Simulation summary

crystal & case & functional & remark & energy change on moving the solute from a substitutional site in bulk Ir to the segregation site [eV] \\
\hline
F at the Σ3 (112)[1-10] symmetric tilt grain boundary in fcc Ir & substituting on the most open Ir site, one solute atom per 0.72 nm² & DFT-r2SCAN & this method missed its lab check & -1.45 \\